Simulation summary

| Formula | Symmetry | Functional | Elastic shear modulus [GPa] | Young's modulus E [GPa] |
|---|---|---|---|---|
| Al4Fe3Mn2 | C2/m | r²SCAN | 67 | 167 |
| TiEuAs2 | R-3m | r²SCAN | 50 | 124 |
| HfMg2O4 | C2/m | r²SCAN | 65 | 169 |
| Ni5O8 | R-3m | r2SCAN+U+rVV10 | 77 | 193 |